DFT results

| Formula | Space group | Case | Functional | Remark | Smallest-magnitude principal value of the ²⁹Si hyperfine tensor [MHz] | ²⁹Si A-tensor principal component of second-largest magnitude [MHz] | ²⁹Si HF tensor principal value A$_{ii}$ (largest in magnitude) [MHz] |
|---|---|---|---|---|---|---|---|
| 4H-silicon carbide | - | scandium–boron defect pair (Sc$_{Si}$–B$_{C}$), 4H polytype, charge -1, spin 1/2, on the hexagonal site of C and the quasi-cubic site of Si, about Cs symmetry, nucleus: Si with 4 C at 1.86 to 1.89 Å, 4.52 Å from the atom with the most spin, mean of 2 alike | HSE06 | the isotropic part lacks core polarization | -13.4 | -13.6 | -20.3 |
| diamond cubic Si | Fd-3m | Au on Si's site next to In on Si's site, charge 0, spin 1, about C3v symmetry, nucleus: Si with 4 Si at 2.34 to 2.36 Å, 3.93 Å from the atom with the most spin, mean of 6 alike | HSE06 | the ground state is unsure; the isotropic part lacks core polarization | -0.82 | -1.00 | -6.62 |